Calculated properties

crystal & space group & case & functional & remark & result \\
\hline
gaseous Ga(acac)3 & - & name: tris(acetylacetonato)gallium & binary-encounter-Bethe (BEB) theory on Hartree-Fock orbitals with an ωB97M-V threshold & not checked against measurements & Maxwellian electron-impact ionization rate coefficient at Te = 2 eV 1.3e-15 m³/s; Maxwellian electron-impact ionization rate coefficient at Te = 3 eV 8.7e-15 m³/s; Maxwellian electron-impact ionization rate coefficient at Te = 5 eV 5.2e-14 m³/s; Maxwellian electron-impact ionization rate coefficient at Te = 10 eV 2.8e-13 m³/s \\
homogeneous gas-phase silylation step HfCl4 + SiH4 → Hf(SiH3)Cl3 + HCl & - & - & transition-state theory with Eckart tunneling on ωB97M-V//ωB97X-D3(BJ) & not checked against measurements & base-10 logarithm of the high-pressure-limit probability of reaction per collision at 100 °C -31.9; base-10 logarithm of the high-pressure-limit probability of reaction per collision at 200 °C -25.7; base-10 logarithm of the high-pressure-limit probability of reaction per collision at 300 °C -21.7; base-10 logarithm of the high-pressure-limit probability of reaction per collision at 400 °C -18.8 \\
single Sb atom on freestanding h-BN monolayer with a 21.8° tilt grain boundary of pentagon-heptagon (5-7) pairs containing N-N bonds & - & adsorbed from above, 96-atom sheet supercell & HSE06+rVV10 on r²SCAN+rVV10 geometries & the cell has a second, opposite boundary & absolute HOMO level on the vacuum scale, atom side -5.45 eV; lowest unoccupied eigenvalue aligned to the electrostatic vacuum potential on the atom's side -3.15 eV \\
O-site vacancy in the amorphous phase of Ga2O3 & - & 180-atom cell, configuration 1, Fermi energy at the conduction band edge, ½O2 reference & HSE06 (relaxed in HSE06) & a learned potential made the glass; not checked against measurements & min. E_f over sites (charge state +2) 3.72 eV; min. E_f over sites (charge state 0) 3.09 eV \\
intermetallic Al3Y & P6_3/mmc, No. 194 & jump of one host Al atom into a neighboring Al vacancy, 3.56 Å hop along (0.57, 0.57, 0) in fractional coordinates & LAK + a wind-force scattering model & the same calculation in r2SCAN missed its lab check; its sign is often wrong in transition metals & wind effective valence times resistivity, K, with the current parallel to the atomic jump (negative sign for a wind force along the electron flow) -203 μΩ cm \\
elementary step CH3N(CH)CHCH(O)N(CH3)CH3* + * → CH3N(C)CHCH(O)N(CH3)CH3* + H* on Co(0001) & - & - & rev-vdW-DF2 & not checked against measurements & energy change of the surface reaction, each species adsorbed on its own -0.20 eV \\
lone lead adatom on suspended monolayer graphene with a subnanometre pore of one missing C6 ring, its 6 rim atoms replaced by nitrogen & - & adatom at its adsorption site, supercell with 66 sheet atoms & r²SCAN+rVV10 & - & electron work function at the surface on the atom's side 3.97 eV \\
B-substituted polar orthorhombic HfO2 with B on 6.25% of cation sites and 1.56% of the O sites vacant to compensate it & - & zero external stress, single Hf30B2O63 SQS cell, concerted ferroelectric switching via tetragonal geometry & r²SCAN+rVV10 & the tetragonal structure is distorted & average anion displacement relative to the cations 0.515 Å; effective charge per anion over the polarisation reversal path -1.97 e \\
C2H6 adsorbed on AlN(0001), with NH2 on three in four of the top Al atoms and NH3 on the rest & - & coverage 1.00 per nm², intact & r²SCAN+rVV10 & the slab has an unscreened polarization field & distortion energy of the surface on adsorption 0.00 eV; deformation energy of the adsorbate 0.00 eV; interaction energy of the strained adsorbate and surface in the distortion/interaction analysis -0.21 eV; nonlocal dispersion contribution to the adsorption energy -0.14 eV \\
layer of C(ads) on Si-terminated hex-MoSi2(10-11) & - & 1.07 nm² of surface per periodic cell & RPBE//rev-vdW-DF2 & not checked against measurements; the surface itself rearranges & mean energy of formation per adsorbate from CH4(g) and H2(g) at 3.7 per nm² 2.20 eV; mean energy of formation per adsorbate from CH4(g) and H2(g) at 5.6 per nm² 2.23 eV; mean energy of formation per adsorbate from CH4(g) and H2(g) at 7.5 per nm² 2.38 eV; mean energy of formation per adsorbate from CH4(g) and H2(g) at 10.3 per nm² 2.57 eV; mean energy of formation per adsorbate from CH4(g) and H2(g) at 11.2 per nm² 2.62 eV \\
reaction 3 Ir(C2H4)2Cp(g) + 1/2 Si2Cl6(g) + 3 H2(g) → Ir3Si(s) + 3 CpH(g) + 6 C2H4(g) + 3 HCl(g) & - & - & ωB97M-V with measured sublimation enthalpies and rev-vdW-DF2's formation energy of the solid & this method missed its lab check & heat of reaction at 298 K (ΔH) 0.93 eV \\
(001) slab in vacuum with 7 cation layers cleaved from bulk α-PbO2-type TiO2 (space group Pbcn) & - & pristine surface, indexed using lattice parameters 4.5, 5.5 and 4.9 Å & r²SCAN+rVV10 & not checked against measurements; the k-mesh can miss a band edge & electron affinity (EA) based on the bulk conduction band edge, averaged over the top and bottom surfaces 4.37 eV \\